DFT results

Within PBE, Y2WO6 (I-42m) is found to have a net moment of 0.00 μB/atom.

BiCuP2Se6 (P-31c) was studied in r2SCAN+rVV10, where its net moment equals 0.00 μB/atom.

Within r2SCAN+D4, γ-CuI (F-43m) is found to have a net moment of 0.00 μB/atom.

vanadium fluoride (V₅F₁₂) (#149) was studied in r2SCAN+U, where its net moment equals 0.41 μB/atom.